Computed values

At the r2SCAN+rVV10 with the gap of G₀W₀@r2SCAN, with independent particles level, Li2AgSb (space group F-43m) (gap: G0W0, wavelength: 365, period: 100, width: 30, height: 150) shows a film's refractive index n at 365 nm of 4.18 and a film's extinction coefficient k at 365 nm of 2.40.
According to r2SCAN with the gap of HSE06, with independent particles, NaLi11Ag6BiSb5 (space group P-4m2) (gap: HSE06, wavelength: 365, period: 100, width: 27, height: 150) has a film's refractive index n at 365 nm of 4.01 and a film's extinction coefficient k at 365 nm of 2.45.
According to r2SCAN with the gap of HSE06, with independent particles, Sc3TiRh4SbTe3 (space group P-43m) (gap: HSE06, wavelength: 365, period: 100, width: 30, height: 150) has a film's refractive index n at 365 nm of 3.36 and a film's extinction coefficient k at 365 nm of 2.50.
At the r2SCAN with the gap of G₀W₀@r2SCAN, with independent particles level, ordered TlScTe1.5Se0.5 (space group R-3m) (gap: G0W0, wavelength: 365, period: 100, width: 30, height: 150) shows a film's refractive index n at 365 nm of 3.90 and a film's extinction coefficient k at 365 nm of 1.23.
At the r2SCAN with the gap of VASP's r2SCAN, with independent particles level, Ti3TaFe2NiIrAs4 (space group Pmm2) (gap: own, wavelength: 365, period: 100, width: 30, height: 150) shows a film's refractive index n at 365 nm of 3.77 and a film's extinction coefficient k at 365 nm of 2.93.
At the r2SCAN+U with the gap of G₀W₀@r2SCAN, with independent particles level, TiOSe (space group P2_13) (gap: G0W0, wavelength: 365, period: 100, width: 30, height: 150) shows a film's refractive index n at 365 nm of 4.06 and a film's extinction coefficient k at 365 nm of 1.98.
According to r2SCAN, with independent particles, Ta2CoNi4 (space group C2/m) (gap: HSE06, wavelength: 365, period: 100, width: 30, height: 150) has a film's refractive index n at 365 nm of 3.42 and a film's extinction coefficient k at 365 nm of 3.56.
According to r2SCAN, with independent particles, Al2BiSb2 (space group P3m1) (gap: HSE06, wavelength: 365, period: 100, width: 30, height: 150) has a film's refractive index n at 365 nm of 3.66 and a film's extinction coefficient k at 365 nm of 1.99.